Crystal	Symmetry	System	Theory	Remark	Result
cesium metaborate	R$\bar{3}$c	electrons in the conduction band	HSE06 + SOC	-	Seebeck coefficient (1e+18 cm⁻³ doping, 600 K) -499 μV K⁻¹; Seebeck coefficient (1e+19 cm⁻³ doping, 600 K) -303 μV K⁻¹; Seebeck coefficient (1e+20 cm⁻³ doping, 600 K) -128 μV K⁻¹
La$_2$Cu$_2$O$_2$TeSe	P4mm	electrons in the conduction band	r²SCAN + SOC	-	Seebeck coefficient (1e+18 cm⁻³ doping, 600 K) -551 μV K⁻¹; Seebeck coefficient (1e+19 cm⁻³ doping, 600 K) -354 μV K⁻¹; Seebeck coefficient (1e+20 cm⁻³ doping, 600 K) -174 μV K⁻¹; Seebeck coefficient (1e+21 cm⁻³ doping, 600 K) -91 μV K⁻¹
hexagonal lanthanum oxide	P$\bar{3}$m1	hole transport	HSE06 + SOC	-	Seebeck coefficient (1e+18 cm⁻³ doping, 600 K) 840 μV K⁻¹; Seebeck coefficient (1e+19 cm⁻³ doping, 600 K) 642 μV K⁻¹; Seebeck coefficient (1e+20 cm⁻³ doping, 600 K) 443 μV K⁻¹; Seebeck coefficient (1e+21 cm⁻³ doping, 600 K) 247 μV K⁻¹
CaAl$_2$TiO$_6$	C2/c	electrons in the conduction band	r²SCAN + SOC	The electrons are so heavy that they may hop rather than move in bands, which the calculation assumes	Seebeck coefficient (1e+18 cm⁻³ doping, 600 K) -826 μV K⁻¹; Seebeck coefficient (1e+19 cm⁻³ doping, 600 K) -627 μV K⁻¹; Seebeck coefficient (1e+20 cm⁻³ doping, 600 K) -429 μV K⁻¹; Seebeck coefficient (1e+21 cm⁻³ doping, 600 K) -228 μV K⁻¹
indium fluoride	Pm$\bar{3}$m	electrons in the conduction band	HSE06 + SOC	-	Seebeck coefficient (1e+18 cm⁻³ doping, 600 K) -475 μV K⁻¹; Seebeck coefficient (1e+19 cm⁻³ doping, 600 K) -280 μV K⁻¹; Seebeck coefficient (1e+20 cm⁻³ doping, 600 K) -110 μV K⁻¹
AlB2-type titanium diboride	P6/mmm	electrons in the conduction band	r²SCAN + SOC	The undoped crystal's own electrons and holes change the coefficient by 10 μV/K or more up to 10²¹ per cm³ at 300 K, up to 10²¹ at 600 K and up to 10²¹ at 900 K, and the second set's often at heavier doping and lower temperature too. Those values hang on the overlap, and on giving electrons and holes the same relaxation time. r2SCAN can close a real gap	Seebeck coefficient (1e+18 cm⁻³ doping, 600 K) -35 μV K⁻¹; Seebeck coefficient (1e+19 cm⁻³ doping, 600 K) -35 μV K⁻¹; Seebeck coefficient (1e+20 cm⁻³ doping, 600 K) -35 μV K⁻¹; Seebeck coefficient (1e+21 cm⁻³ doping, 600 K) -33 μV K⁻¹
LaAlO3	I4/mcm	electrons	r²SCAN + SOC	-	Seebeck coefficient (1e+18 cm⁻³ doping, 600 K) -513 μV K⁻¹; Seebeck coefficient (1e+19 cm⁻³ doping, 600 K) -317 μV K⁻¹; Seebeck coefficient (1e+20 cm⁻³ doping, 600 K) -139 μV K⁻¹; Seebeck coefficient (1e+21 cm⁻³ doping, 600 K) -45 μV K⁻¹
Ba3CaSn2O6	P-3m1	holes	r²SCAN + SOC	-	Seebeck coefficient (1e+18 cm⁻³ doping, 600 K) 578 μV K⁻¹; Seebeck coefficient (1e+19 cm⁻³ doping, 600 K) 380 μV K⁻¹; Seebeck coefficient (1e+20 cm⁻³ doping, 600 K) 194 μV K⁻¹; Seebeck coefficient (1e+21 cm⁻³ doping, 600 K) 61 μV K⁻¹
CaCu$_2$Si$_2$	I4/mmm	hole transport	r²SCAN + SOC	The undoped crystal's own electrons and holes change the coefficient by 10 μV/K or more up to 10²¹ per cm³ at 300 K, up to 10²¹ at 600 K and up to 10²¹ at 900 K, and the second set's often at heavier doping and lower temperature too. Those values hang on the overlap, and on giving electrons and holes the same relaxation time. r2SCAN can close a real gap	Seebeck coefficient (1e+18 cm⁻³ doping, 600 K) 3 μV K⁻¹; Seebeck coefficient (1e+19 cm⁻³ doping, 600 K) 3 μV K⁻¹; Seebeck coefficient (1e+20 cm⁻³ doping, 600 K) 3 μV K⁻¹; Seebeck coefficient (1e+21 cm⁻³ doping, 600 K) 2 μV K⁻¹
K$_2$GeSe$_3$	P$\bar{1}$	hole transport	r²SCAN + SOC	-	Seebeck coefficient (1e+18 cm⁻³ doping, 600 K) 763 μV K⁻¹; Seebeck coefficient (1e+19 cm⁻³ doping, 600 K) 565 μV K⁻¹; Seebeck coefficient (1e+20 cm⁻³ doping, 600 K) 367 μV K⁻¹; Seebeck coefficient (1e+21 cm⁻³ doping, 600 K) 170 μV K⁻¹
Sr$_3$Al$_3$Ge$_2$SbO$_{14}$	P321	electrons in the conduction band	r²SCAN + SOC	-	Seebeck coefficient (1e+18 cm⁻³ doping, 600 K) -478 μV K⁻¹; Seebeck coefficient (1e+19 cm⁻³ doping, 600 K) -283 μV K⁻¹; Seebeck coefficient (1e+20 cm⁻³ doping, 600 K) -114 μV K⁻¹
orthorhombic germanium monosulfide	Pnma	hole transport	HSE06 + SOC	-	Seebeck coefficient (1e+18 cm⁻³ doping, 600 K) 640 μV K⁻¹; Seebeck coefficient (1e+19 cm⁻³ doping, 600 K) 443 μV K⁻¹; Seebeck coefficient (1e+20 cm⁻³ doping, 600 K) 258 μV K⁻¹; Seebeck coefficient (1e+21 cm⁻³ doping, 600 K) 121 μV K⁻¹
calcium indate	Fd$\bar{3}$m	hole transport	r²SCAN + SOC	-	Seebeck coefficient (1e+18 cm⁻³ doping, 600 K) 865 μV K⁻¹; Seebeck coefficient (1e+19 cm⁻³ doping, 600 K) 667 μV K⁻¹; Seebeck coefficient (1e+20 cm⁻³ doping, 600 K) 469 μV K⁻¹; Seebeck coefficient (1e+21 cm⁻³ doping, 600 K) 270 μV K⁻¹
Zr$_2$TiNi$_4$Sb$_4$	I$\bar{4}$2m	hole transport	r²SCAN + SOC	The undoped crystal's own electrons and holes change the coefficient by 10 μV/K or more up to 10¹⁸ per cm³ at 600 K and up to 10¹⁹ at 900 K, and the second set's often at heavier doping and lower temperature too. Those values, of which some even have their sign reversed, hang on the gap, and on giving electrons and holes the same relaxation time. HSE06 gives these bands a gap of 0.69 eV	Seebeck coefficient (1e+18 cm⁻³ doping, 600 K) 466 μV K⁻¹; Seebeck coefficient (1e+19 cm⁻³ doping, 600 K) 443 μV K⁻¹; Seebeck coefficient (1e+20 cm⁻³ doping, 600 K) 254 μV K⁻¹; Seebeck coefficient (1e+21 cm⁻³ doping, 600 K) 120 μV K⁻¹
Mg$_3$Cu$_2$Zn$_2$P$_4$	P$\bar{3}$m1	hole transport	HSE06 + SOC	-	Seebeck coefficient (1e+18 cm⁻³ doping, 600 K) 3 μV K⁻¹; Seebeck coefficient (1e+19 cm⁻³ doping, 600 K) 66 μV K⁻¹; Seebeck coefficient (1e+20 cm⁻³ doping, 600 K) 143 μV K⁻¹
spinel Y$_2$MgS$_4$	-	electrons in the conduction band	HSE06 + SOC	-	Seebeck coefficient (1e+18 cm⁻³ doping, 600 K) -477 μV K⁻¹; Seebeck coefficient (1e+19 cm⁻³ doping, 600 K) -282 μV K⁻¹; Seebeck coefficient (1e+20 cm⁻³ doping, 600 K) -115 μV K⁻¹
Ba$_6$OSe$_3$S$_2$	C2/m	hole transport	r²SCAN + SOC	-	Seebeck coefficient (1e+18 cm⁻³ doping, 600 K) 673 μV K⁻¹; Seebeck coefficient (1e+19 cm⁻³ doping, 600 K) 476 μV K⁻¹; Seebeck coefficient (1e+20 cm⁻³ doping, 600 K) 290 μV K⁻¹; Seebeck coefficient (1e+21 cm⁻³ doping, 600 K) 140 μV K⁻¹
TmSb	Fm-3m	holes	r²SCAN + SOC	The undoped crystal's own electrons and holes change the coefficient by 10 μV/K or more up to 10²¹ per cm³ at 300 K, up to 10²¹ at 600 K and up to 10²¹ at 900 K, and the second set's often at heavier doping and lower temperature too. Those values, of which some even have their sign reversed, hang on the overlap, and on giving electrons and holes the same relaxation time. r2SCAN can close a real gap. In the DFT code and without spin-orbit coupling, HSE06 gives these bands no gap	Seebeck coefficient (1e+18 cm⁻³ doping, 600 K) -13 μV K⁻¹; Seebeck coefficient (1e+19 cm⁻³ doping, 600 K) -13 μV K⁻¹; Seebeck coefficient (1e+20 cm⁻³ doping, 600 K) -12 μV K⁻¹; Seebeck coefficient (1e+21 cm⁻³ doping, 600 K) 4 μV K⁻¹
Ba6HfO8	Fm-3m	holes	r²SCAN + SOC	-	Seebeck coefficient (1e+18 cm⁻³ doping, 600 K) 780 μV K⁻¹; Seebeck coefficient (1e+19 cm⁻³ doping, 600 K) 582 μV K⁻¹; Seebeck coefficient (1e+20 cm⁻³ doping, 600 K) 386 μV K⁻¹; Seebeck coefficient (1e+21 cm⁻³ doping, 600 K) 199 μV K⁻¹
Cu$_2$HgSiTe$_3$S	Cm	hole transport	HSE06 + SOC	-	Seebeck coefficient (1e+18 cm⁻³ doping, 600 K) 493 μV K⁻¹; Seebeck coefficient (1e+19 cm⁻³ doping, 600 K) 303 μV K⁻¹; Seebeck coefficient (1e+20 cm⁻³ doping, 600 K) 156 μV K⁻¹; Seebeck coefficient (1e+21 cm⁻³ doping, 600 K) 82 μV K⁻¹
Cs$_2$NaAl$_3$F$_{12}$	R$\bar{3}$m	hole transport	HSE06 + SOC	The holes are so heavy that they may hop rather than move in bands, which the calculation assumes	Seebeck coefficient (1e+18 cm⁻³ doping, 600 K) 880 μV K⁻¹; Seebeck coefficient (1e+19 cm⁻³ doping, 600 K) 682 μV K⁻¹; Seebeck coefficient (1e+20 cm⁻³ doping, 600 K) 484 μV K⁻¹; Seebeck coefficient (1e+21 cm⁻³ doping, 600 K) 285 μV K⁻¹
RbLuS$_2$	R$\bar{3}$m	hole transport	r²SCAN + SOC	-	Seebeck coefficient (1e+18 cm⁻³ doping, 600 K) 631 μV K⁻¹; Seebeck coefficient (1e+19 cm⁻³ doping, 600 K) 434 μV K⁻¹; Seebeck coefficient (1e+20 cm⁻³ doping, 600 K) 247 μV K⁻¹; Seebeck coefficient (1e+21 cm⁻³ doping, 600 K) 91 μV K⁻¹
ScGa(BO$_3$)$_2$	R$\bar{3}$	hole transport	HSE06 + SOC	-	Seebeck coefficient (1e+18 cm⁻³ doping, 600 K) 836 μV K⁻¹; Seebeck coefficient (1e+19 cm⁻³ doping, 600 K) 637 μV K⁻¹; Seebeck coefficient (1e+20 cm⁻³ doping, 600 K) 440 μV K⁻¹; Seebeck coefficient (1e+21 cm⁻³ doping, 600 K) 246 μV K⁻¹
Pb$_2$Se$_5$	P1	electrons in the conduction band	r²SCAN + SOC	The undoped crystal's own electrons and holes change the coefficient by 10 μV/K or more up to 10¹⁸ per cm³ at 300 K, up to 10¹⁹ at 600 K and up to 10²⁰ at 900 K, and the second set's often at heavier doping and lower temperature too. Those values hang on the gap, and on giving electrons and holes the same relaxation time. r2SCAN usually makes a gap too narrow. HSE06 gives these bands a gap of 0.59 eV	Seebeck coefficient (1e+18 cm⁻³ doping, 600 K) -172 μV K⁻¹; Seebeck coefficient (1e+19 cm⁻³ doping, 600 K) -291 μV K⁻¹; Seebeck coefficient (1e+20 cm⁻³ doping, 600 K) -232 μV K⁻¹; Seebeck coefficient (1e+21 cm⁻³ doping, 600 K) -58 μV K⁻¹